Simulation summary

Within mTASK, cadmium germanium phosphide (CdGeP2) (space group #115) (fixed CdSnP2 cell) (remark: doubtful: so small a gap may close between the k-points) is found to have a calculated bandgap energy of 0.05 eV. When unstrained CdGeP2 (chalcopyrite, I-42d) is measured, the band gap is 1.72 eV (298 K, direct).

Within r2SCAN+SOC, Ti2Nb7 (space group #12) (at 2 GPa) is found to have a calculated bandgap energy of 0.00 eV.

Ti3VCrN5 (space group #160) (biaxial ε_∥ = +2%, (0001) plane) was studied in HSE06, where its calculated bandgap energy equals 0.00 eV.

Ba2MgB2O6 (space group #166) was studied in r²SCAN, where its calculated bandgap energy equals 5.60 eV.

TaNb2Mo2W6 (space group #8) (-3% (100) biaxial strain, out-of-plane dimension fixed) was studied in HSE06, where its calculated bandgap energy equals 0.00 eV.

ordered NaSe0.5S0.5 (space group #186) (biaxial ε_∥ = -1.6%, (10-10) plane) was studied in HSE06, where its calculated bandgap energy equals 1.89 eV.

Fe4IrPd3 (space group #123) was studied in HISS, where its calculated bandgap energy equals 0.00 eV.

xenon difluoride (XeF2) (space group #139) was studied in HSE03, where its calculated bandgap energy equals 4.11 eV.

Within GW (G0W0@HSE06), Ca2Ga2O5 (space group #46) is found to have a calculated bandgap energy of 4.83 eV.

ordered In0.2Ga0.2Al0.6Sb (space group #160) (ordering with R3m symmetry, 14% of pairs unlike) was studied in sX-LDA, where its calculated bandgap energy equals 0.47 eV.

Hf3Zr3PtCu (space group #146) was studied in HSE12s+SOC, where its calculated bandgap energy equals 0.00 eV.

LaClAt2 (space group R3m) (+3% biaxial strain in the (0001) plane, other dimensions held) was studied in HSE06+D3, where its calculated bandgap energy equals 2.88 eV.

ordered In0.2Ga0.8P0.8Sb0.2 (space group #160) (fixed InAl4P4Sb cell) was studied in LDA, where its calculated bandgap energy equals 0.00 eV.

Within SG4, Na2SiS3 (space group C2/m) is found to have a calculated bandgap energy of 2.30 eV.

Within LDA, Ti3V2N4 (space group C2/m) is found to have a calculated bandgap energy of 0.00 eV.

Within r2SCAN+rVV10, CoNiAg2 (space group #187) is found to have a calculated bandgap energy of 0.00 eV.

Within optPBE-vdW, MoCr4Ga (space group F-43m) is found to have a calculated bandgap energy of 0.00 eV.

Sn4HgSeTe4 (space group #107) was studied in BEEF-vdW, where its calculated bandgap energy equals 0.00 eV.

In4GaP3As2 (space group Cm) was studied in GW (G0W0@r2SCAN), where its calculated bandgap energy equals 1.16 eV.

Within HSE06, PbGeAs2 (space group Fdd2) is found to have a calculated bandgap energy of 0.00 eV.

Sn3CdS2Se2 (space group #166) was studied in GGA-PBEsol (remark: doubtful: the gap is so narrow that the bands may be crossed or inverted), where its calculated bandgap energy equals 0.02 eV.

Within MS2, CaZn (space group #63) (+3.6% [100]/[010] shear strain) is found to have a calculated bandgap energy of 0.00 eV.

Within HSE06, B2 TiAu (space group Pm-3m) (at 7.5 GPa) is found to have a calculated bandgap energy of 0.00 eV.

TiPt2SSe5 (space group #156) was studied in r2SCAN+SOC, where its calculated bandgap energy equals 0.00 eV.